Simulation summary

Si, Mn_i–Au_Si pair, in its lowest form at each charge
functional: r²SCAN
defect relaxation volume for q = 0: 10.0 Å^3
(dE_f/dε_∥)_min over orientations, (001) biaxial strain, tension positive, q = 0: -88 meV/%
(dE_f/dε_∥)_max over orientations, (001) biaxial strain, tension positive, q = 0: -54 meV/%
strain sensitivity of the defect formation energy under [110] uniaxial tensile stress, signed minimum over orientations (q = 0): -55 meV/%
strain derivative of the defect formation energy for uniaxial stress along [110] (tensile strain positive), charge state 0, maximum over defect orientations: 5 meV/%